FeCo₂B (010) [Pnma], 9.8 Å film by r²SCAN → density of electronic states g(E) within roughly 0.2 eV on either side of the Fermi level 0.545 states/eV per atom, spin polarisation near the Fermi level -43.24 %, largest local magnetic moment (spin contribution) 2.893 Bohr magnetons
CrMnCoSi [F-43m] by MACE-MPA-0 (machine-learned potential) → Voigt–Reuss–Hill shear modulus 97.69 GPa, Young's modulus E in the Hill approximation 242.7 GPa, elastic constant C11 254.7 GPa, elastic constant C12 108.2 GPa, elastic constant C44 118.4 GPa, ν_H 0.242
Sc₄CoPd₂Zn (101̄0) [R3̄m], 6.6 Å film by AM05 → vacuum work function 2.8 eV
CaAuZn₃ [C2/c], neutral point defect V_Au, 30-atom cell, from the pure elements by PET-OMat-S (machine-learned potential) → E_form 1.5 eV